Calculations on Bi2PbS4 in R-3m with r²SCAN yield a density of 6.60 g/cm³, an energy above competing phases of 21 meV/atom and a cohesive energy of 3.22 eV/atom. When Bi2PbS4 (galenabismuthite, Pnma) is measured, the density is 7.04 g/cm³ (298 K, specific gravity).

With HSE, we obtain for BeCu12Ca3O16 in Fmm2 a volume of 10.6 Å³/atom.

With HSE, we obtain for Y11AgNb3ReO28 in P1 a calculated band gap with spin-orbit coupling of 1.83 eV, a density of 5.66 g/cm³ and an energy above competing phases of 37 meV/atom.

With HSE, we obtain for TaIO5 in Pm a complexity factor of the electrons in HSE06 of 1.1, an electron mass in HSE06, in the lightest direction of 0.49 mₑ, an electron mass in HSE06, in the heaviest direction of 1.78 mₑ, a least vertical distance from the electrons' band to the next, near its edge, in HSE06 of 1.14 eV, an assured complexity factor of the electrons in HSE06 of 1.1 and an assured density-of-states mass of the electrons in HSE06 of 0.87 mₑ.